Computed values

| Crystal | Case | Method | Remark | Result |
|---|---|---|---|---|
| amorphous indium-gallium oxide (1:2 In:Ga) | Ga atom (bonded to 5 O; to 4 O without the defect; 3.85 Å from the defect) at interstitial H (charge -1; as a hydroxyl; nearest metals Ga at 2.5 Å, In at 2.7 Å, Ga at 2.8 Å, Ga at 3.0 Å and In at 3.1 Å) | LAK on r2SCAN geometries | such values missed their lab check; a learned potential made the glass; metals trap two of the electrons, and in HSE06 such forms are almost never as stable as charge +1; the sign means little, as η is near 1 | nuclear quadrupole coupling constant C_Q of ⁷¹Ga -14.7 MHz |
| amorphous gallium-zinc oxide (5:1 Ga:Zn) | Ga atom (bonded to 5 O at 1.88 to 2.04 Å), undefected host, quenched structure no. 7 | LAK on r2SCAN geometries | such values missed their lab check; a learned potential made the glass; the sign means little, as η is near 1 | nuclear quadrupole coupling constant C_Q of ⁷¹Ga 29.1 MHz |
| amorphous Ga-Zn oxide (Ga:Zn = 2:1) | Ga atom (bonded to 5 O at 1.83 to 2.19 Å), defect-free, quenched sample 4 | LAK on r2SCAN geometries | such values missed their lab check; a learned potential made the glass | nuclear quadrupole coupling constant C_Q of ⁷¹Ga -24.8 MHz |
| amorphous indium-gallium oxide (1:5 In:Ga) | Ga atom (bonded to 4 O; to 5 O without the defect; 2.59 Å from the defect) at an O vacancy with one H 4.1 Å away (charge +1; as H on metal; the missing O was bonded to 3 Ga; the metals nearest to the vacant site are Ga at 2.2 Å, Ga at 2.6 Å, Ga at 2.9 Å, Ga at 3.1 Å and Ga at 3.1 Å) | DFT-r2SCAN | such values missed their lab check; a learned potential made the glass | nuclear quadrupole coupling constant C_Q of ⁷¹Ga 18.4 MHz; quadrupole asymmetry parameter η 0.71 |
| amorphous In-Ga-Zn oxide (In:Ga:Zn = 1:4:1) | Ga atom (bonded to 4 O; 3.38 Å from the defect) at an O vacancy holding one H (charge +1; as H on metal; the missing O was bonded to 1 In and 2 Ga; nearest metals Ga at 2.1 Å, In at 2.5 Å, Ga at 2.6 Å, Ga at 3.2 Å and Ga at 3.4 Å) | HSE06 on r2SCAN geometries | such values missed their lab check; a learned potential made the glass | nuclear quadrupole coupling constant C_Q of ⁷¹Ga 14.3 MHz |